| compound | case | functional | remark | mean La ECoN | avg. bond length (La) [Å] | average atoms-in-molecules (AIM) charge on lanthanum [e] | shortest La–H distance [Å] | mean bond-vector change far from the dopant atoms [Å] |
|---|---|---|---|---|---|---|---|---|
| a free-standing (101) film of 6 cation layers cut from anatase (I41/amd) TiO2 | 2×1 cell, bare, doped with 1 La for Ti and 1 interstitial H per 39 Å² cell, dopants in the outermost cation layer | r2SCAN+rVV10 | not checked against measurements | 4.8 | 2.306 | 2.19 | 2.88 | 0.01 |
| a free-standing (-111) film of 6 cation layers cut from monoclinic (P21/c) ZrO2 | with 2 H2O taken up on each face, doped with 1 La for Zr and 1 interstitial H per 44 Å² cell, dopants in the middle layers | r2SCAN+rVV10 | not checked against measurements | 6.8 | 2.371 | 2.15 | 2.88 | 0.05 |